Calculated properties

| formula | space group | functional | result | observed |
|---|---|---|---|---|
| B₂O₃ (diboron trioxide) | Pbcn | r2SCAN0 | computed lowest direct bandgap 12.16 eV; ρ 3.15 g/cm³; signed distance to the hull of all other phases (positive above) 13 meV/atom | B2O3 (amorphous): density 1.843 g/cm³ |
| YbBO₃ (ytterbium orthoborate) | R3̄c | HSE06 hybrid DFT | computed lowest direct bandgap 4.59 eV | - |
| MgGaAlO₄ | P4₁22 | r2SCAN meta-GGA | computed lowest direct bandgap 4.85 eV | - |
| CuFeHf2O6 | P-1 | r2SCAN+U | computed lowest direct bandgap 1.15 eV | - |